Computed values

intermetallic Pd₃Ga [Pm-3m, cubic] | LAK | V/N 15.8 Å³/atom